Computed values

| Compound | Symmetry | System | Functional | Remark | Result |
|---|---|---|---|---|---|
| H-covered GaN(0001) | - | reaction H2O(g) + H* → OH* + H2(g) (exchange with a surface group; the molecule's H atom bonds to the surface group's H atom, and the rest of the molecule stays on the surface) at a surface Ga atom, H on three top atoms in four, 1.05 nm² cell | HSE06-D3(BJ)//r²SCAN+rVV10 | not checked against measurements | binding energy before reaction (negative if bound) -1.34 eV; energy of reaction between isolated reactants and isolated products -0.29 eV; energy of reaction from isolated reactants to adsorbed products, before any product desorbs -0.53 eV; energy needed to release the adsorbed product into the gas phase 0.24 eV |
| nitrogen substituting for oxygen in amorphous indium gallium oxide with In:Ga = 1:5 | - | at an O site originally bonded to Ga at 1.84 Å, Ga at 1.90 Å, Ga at 1.98 Å | DD-PBE0 | a learned potential made the glass; not checked against measurements, and a related check on crystals missed; a single hole may be bound too weakly; one site in one model; includes a lasting rearrangement of the glass | (1-/0) charge transition level below the CBM 1.61 eV; (1-/0) charge transition level above the VBM 2.77 eV |
| Nb(110) with 3.3 Br/nm² on the terrace | - | etch step *NbBr2 + *Br → NbBr3(g) (the Nb is an adatom, and takes Br from the terrace), 1.23 nm² cell | rev-vdW-DF2//r²SCAN+rVV10 | not checked against measurements; the open-shell product is less sure | ΔE to the separated products 5.57 eV; energy of the desorbed gaseous product relative to its adsorbed state 5.41 eV |
| H_i in a-In-Ga-Zn-O (In:Ga:Zn = 2:1:1) | - | 171-atom sample no. 3 | r2SCAN | a learned potential made the glass; the activation energy is too high, to judge by measurements | long-range diffusion barrier relative to the most stable site, q = +1 1.49 eV |
| amorphous indium gallium zinc oxide with an atomic ratio of In:Ga:Zn = 10:1:1 | - | O atom (bonded to 4 In; 3.25 Å from the defect) at an O vacancy holding one H (charge +1; as H on metal; the missing O was bonded to 2 In, 1 Ga and 1 Zn; nearest metals In at 2.1 Å, Zn at 2.2 Å, In at 2.2 Å, Ga at 2.4 Å and In at 3.6 Å) | r2SCAN | not checked against measurements; a learned potential made the glass; without the cell's charged background, about 0.2 eV higher per unit of positive charge; with the core hole its sign may differ | initial-state ΔBE(O 1s) vs. the O mean in the defect-free film 0.48 eV; O 1s binding energy shift without final-state effects, relative to the same atom in the absence of the defect 0.04 eV |
| W ad-cluster of 2 atoms on W(110) | - | lowest form found, unreacted with the surface | PBEsol | the same calculation in r2SCAN+rVV10 missed its lab check | cluster binding energy per atom vs. separated adatoms on the surface (positive = bound) 0.17 eV; single-atom removal energy, referenced to an isolated adatom on the surface 0.35 eV; per-atom energy with the bulk metal as zero 1.34 eV; per-atom atomization energy of the supported cluster, to free atoms and the bare surface 7.80 eV |
| Ge | - | Be in an interstitial position, in the lowest form on its migration path | HSE06 | the same calculation in r2SCAN missed its lab check | charge-state +2 relaxation volume, Fermi level pinned to the valence band edge 11.9 Å³; Ω_rel for q = +2 with EF at the conduction-band minimum 28.2 Å³ |
| amorphous In-Ga-Zn oxide (In:Ga:Zn = 4:1:1) | - | In atom (neighbours O at 2.04, 2.07, 2.10, 2.23 and 2.30 Å; nearest metal Ga at 3.26 Å; 2.69 Å from the defect) at interstitial H (charge 0; as H on metal; nearest metals In at 2.2 Å, In at 2.6 Å, Ga at 2.6 Å, In at 2.7 Å and In at 3.0 Å) | LAK on r²SCAN geometries | a learned potential made the glass; the structure isn't a minimum in HSE06; the isotropic part lacks core polarization; this form is never the stable one in HSE06 | ¹¹⁵In isotropic hyperfine coupling constant -61.4 MHz; smallest-magnitude principal value of the ¹¹⁵In hyperfine tensor -59.4 MHz; ¹¹⁵In A-tensor principal value (middle by absolute value) -61.3 MHz; principal value of A(¹¹⁵In) with the largest magnitude -63.5 MHz |
| a-SiO2 (4.1 OH/nm²) | - | (diisopropylamino)silane adsorbed, 1.45 nm² cell | transition-state theory on ωB97M-V//r²SCAN+rVV10 | not checked against measurements; one patch of a glass that a learned potential made; the reference surface relaxed to a lower form; the slab has a lower form | Arrhenius activation energy for molecular desorption (250 °C) 1.00 eV; log10 of the first-order rate constant for molecular desorption in s⁻¹ at 150 °C 7.4; log10 of the first-order rate constant for molecular desorption in s⁻¹ at 250 °C 9.7; log10 of the first-order rate constant for molecular desorption in s⁻¹ at 350 °C 11.3; log10 of the first-order rate constant for molecular desorption in s⁻¹ at 450 °C 12.4 |
| gas-phase ligand exchange Mo(CH2CHCH2)Cp(CO)2 + AlH3 → MoH(CH2CHCH2)(CO)2 + AlH2Cp | - | - | PW6B95-D3(BJ)//ωB97X-D3(BJ) | not checked against measurements | TS enthalpy at 298 K relative to separated reactants (singlet pathway, step 1 of 2) 41.5 kJ/mol |
| GaAs | - | substitutional Sb impurity at the Ga site, charge +1, 1 unpaired electron, no free-carrier scattering, 1e20 defects/cm³ | r²SCAN + T-matrix and Boltzmann transport | this method missed its lab check on dopants that give free carriers; the defect's scattering is probably a little low; leaves out scattering by the defect's spin or reorientation | average inverse relaxation time for phonon-defect scattering at 0.5 THz 0.30 ns⁻¹; average inverse relaxation time for phonon-defect scattering at 1 THz 13 ns⁻¹; average inverse relaxation time for phonon-defect scattering at 1.5 THz 210 ns⁻¹; average inverse relaxation time for phonon-defect scattering at 2 THz 81 ns⁻¹; average inverse relaxation time for phonon-defect scattering at 3 THz 42 ns⁻¹; average inverse relaxation time for phonon-defect scattering at 4 THz 10 ns⁻¹ |
| anatase TiO2 with 1 Nd for Ti and 1 Ta for Ti in 8 formula units | - | lowest arrangement found, stress-free, space group P1, the ideal anatase cell's axes a ≤ b, single domain at 0 K and fixed strain | LDA | the same calculation in r2SCAN+rVV10 missed its lab check; the cell is polar, so this may be a frozen ferroelectric's response | ⟨εs⟩ 45.3; εa(0) 41.2; zero-frequency dielectric constant for E ∥ b 71.4; static dielectric constant along c 23.2 |
| the reaction Ru(acac)3* → Ru(acac)2* + acac* on Ru(0001) precovered with 5.0 H per nm² | - | 1.59 nm² cell, acac: acetylacetonate | RPBE//rev-vdW-DF2 | the search may have missed a lower arrangement of the layer; DFT didn't follow the whole path; the clean surface's value is doubtful | change in transition-state energy from the clean surface, with both energies relative to the gas 0.27 eV |
| clean (100) surface of TiN | - | C atom (in C3H9Si; bonded to 3 H and Si; one of 2 alike) of reacted SiMe3Cl (split into C3H9Si (on N and Ti) and Cl (on Ti)), coverage 0.86 per nm² | RPBE ΔSCF on r²SCAN+rVV10 geometries | not checked against measurements; other products may be lower | C 1s core-level shift relative to C bonded to 3 H and Si in gas-phase SiMe3Cl (adsorbate-free surface's work function added) -2.35 eV |
| bare rutile SnO2(110) | - | ordered monolayer of the thiol C4H10S (R-SH → RS* + H*, R = butyl, H* on a surface anion) | r²SCAN+rVV10 on rev-vdW-DF2 geometries | not checked against measurements; sensitive to the slab's thickness; a small difference, which magnifies errors | ΔE per added molecule (2.33 → 3.11 molecules/nm², ΔE < 0 favorable) -1.6 eV |
| N2 adsorbed on amorphous Al2O3 with 7.2 F per nm² | - | coverage 0.90 per nm², intact | rev-vdW-DF2//r²SCAN+rVV10 | not checked against measurements; one small patch, and a learned potential made the glass; the surface is metastable, as it has a lower form | adsorption energy (negative if bound) -0.34 eV |
| tin on gallium's site with extra fluorine near the interface of amorphous SiO2 on amorphous InGaZnO4, model 2 | - | 2.5 Å into the amorphous InGaZnO4 from interface 1 | TASK | one site in one model; one charge is only metastable; includes a wider rearrangement of the stack; the same calculation in HSE06 missed its lab check | +1/0 trap level above the valence band edge of amorphous InGaZnO4 -3.43 eV |
| the reaction CH3N* → CH3* + N* on Co/Si-terminated CoSi(100) | - | - | harmonic transition-state theory on r²SCAN+rVV10//rev-vdW-DF2 | the same calculation in rev-vdW-DF2 missed its lab check on barriers; the slab's lower magnetic state isn't used | log10(k1/s⁻¹), forward step, T = 200 °C -2.9; log10(k1/s⁻¹), forward step, T = 300 °C -0.1; log10(k1/s⁻¹), forward step, T = 400 °C 1.9 |
| cyclo[C(CHCH)CHCHCHCHCH](ads) + O(ads) → cyclo[C(CHC)CHCHCHCHCH](ads) + OH(ads) on Mo(111) | - | - | r²SCAN+rVV10//rev-vdW-DF2 | not checked against measurements | ΔE of reaction with adsorbates at infinite separation 0.08 eV |
| amorphous ZrSiO4 | - | reaction Si-O + H2O → Si-OH + H-O of one molecule with one Si-O bond, at one 1.67 Å bond picked for a low transition state, with the attacked Si bonded to 4 O, and the leaving O to 1 Si and 2 Zr at angles of 98° and 105° to the bond | r²SCAN on r²SCAN+rVV10 geometries | barely checked against measurements; a learned potential made the glass; probably about 0.2 eV too low, to judge by coupled cluster on molecules; the search is unsure in glasses with a metal | reaction barrier measured from the free molecule and the empty glass 0.18 eV |
| Ta | Im-3m | interstitial H, most stable site, H next to 4 Ta, H taken from H2 gas | RPBE on rescaled r²SCAN geometries | - | solution energy without ZPE correction -0.26 eV; solution energy E_sol with r²SCAN ZPE -0.16 eV |
| Ca5Ag3 | I4/mcm | r2SCAN structure | r²SCAN with spin–orbit coupling | - | Fermi velocity averaged over the Fermi surface 4.52 ×10⁵ m/s |
| MgO | - | substitutional Zr impurity at the Mg site, in its lowest form at each charge | HSE06 | not checked against measurements | (1+/2+) charge transition level above the VBM 4.92 eV; d(ET − EV)/dp, +2/+1 level -6 meV/GPa; pressure coefficient of the (+2/+1) transition level relative to the conduction band, as depth below the CBM 70 meV/GPa |
| the gas-phase ion-pair formation e⁻ + SiCpCl2 → SiCl2⁻ + Cp⁺ + e⁻ | - | - | PBE0-D3(BJ)//ωB97X-D3(BJ) | not checked against measurements | thermochemical threshold at 0 K 8.35 eV |
| freestanding (010)-oriented ZrO2 thin film 6 cation layers thick, cut from the ferroelectric orthorhombic Pca2_1 phase | - | polar axis c, at -3% biaxial strain, bare | r²SCAN+rVV10 | not checked against measurements | cation layer 1 effective coordination number (layers numbered from the higher-vacuum-level side) 4.8; cation layer 2 effective coordination number (layers numbered from the higher-vacuum-level side) 5.7; cation layer 3 effective coordination number (layers numbered from the higher-vacuum-level side) 6.9; cation layer 4 effective coordination number (layers numbered from the higher-vacuum-level side) 6.9; cation layer 5 effective coordination number (layers numbered from the higher-vacuum-level side) 6.0; cation layer 6 effective coordination number (layers numbered from the higher-vacuum-level side) 5.0 |
| H3O⁺-mediated Si–O bond hydrolysis in Si(OSiH3)2(OH)–OSiH3 (SiO2 cluster model) in aqueous solution | - | 3 further explicit waters, etchant at 1 mol/L, associative path | LC-ωPBE-D3(BJ)/SMD//B3LYP-D4 | this method missed its lab check; a structure keeps a stray imaginary mode; probably too high, as the hydronium must stay beside the bond | Gibbs free energy change from the separated reactants to the second intermediate, an adduct, at 25 °C 78.7 kJ/mol |
| (0001) surface of β-Si3N4 with 6.0 OH and 6.0 NH groups per square nanometre | - | reaction O-H* + MoOF4 → O-MoOF3* + HF, 1.50 nm² cell | rev-vdW-DF2//r²SCAN+rVV10 | not checked against measurements; the slab has a lower form | ΔE, separated reactants → separated products -0.13 eV |
| Pd_6 on fully CH3-terminated Si(111) (one CH3 on each top Si atom) | - | lowest form found, unreacted with the surface | r²SCAN+rVV10 | this method missed its lab check; may include a change of the surface itself; an atom lies within the surface; rests on an intact structure that is metastable against reacting with the surface | per-atom atomization energy of the supported cluster, to free atoms and the bare surface 2.52 eV; fragmentation energy into adsorbed clusters of 3 and 3 atoms 3.22 eV |
| reaction cyclo[CH2CH2CH2CHCH]* → cyclo[CH2CH2CHCHCH]* + H* on Mo/Si-terminated tetragonal MoSi2(110) | - | - | harmonic transition-state theory on RPBE//rev-vdW-DF2 | - | log10 of the reverse rate coefficient in s⁻¹ per surface site at 300 °C, for unit coverages of the reacting species 8.7; log10 of the reactive sticking coefficient at 300 °C -12.1 |
| non-crystalline Ga2O3 | - | Ga atom (bonded to 4 O; 3.61 Å from the defect) at an O vacancy holding one H (charge -1; as H on metal; the missing O was bonded to 3 Ga; nearest metals Ga at 1.8 Å, Ga at 1.9 Å, Ga at 2.4 Å, Ga at 3.3 Å and Ga at 3.6 Å) | r2SCAN | not checked against measurements; a learned potential made the glass; metals trap two of the electrons, and in HSE06 such forms are almost never as stable as charge +1; without the cell's charged background, about 0.2 eV higher per unit of positive charge; with the core hole its sign may differ | initial-state ΔBE(Ga 1s) vs. the Ga mean in the defect-free film -0.24 eV; Ga 1s binding energy shift without final-state effects, relative to the same atom in the absence of the defect 0.43 eV |
| single CH4 molecule on freestanding graphene with a pore formed by removing two fused rings (ten carbons) and capping each of the 8 edge atoms with one H | - | at the transition state for passing through | r²SCAN+rVV10 | - | pore expansion (mean in-plane displacement of the nearest atoms away from the guest) 0.09 Å; maximum displacement of the membrane atoms 1.23 Å; energy cost of deforming the sheet 0.27 eV; net magnetic moment 0.00 μ_B |
| K interstitial in a-WO3 | - | charge +1, mean over cells | r2SCAN | a learned potential made the glass | Bader charge of K at the migration saddle point 0.94 e; net spin moment at the migration saddle point 0 μ_B; first-neighbor distance of K at the saddle point for migration 2.60 Å; strain energy of the amorphous host at the migration saddle point 0.28 eV |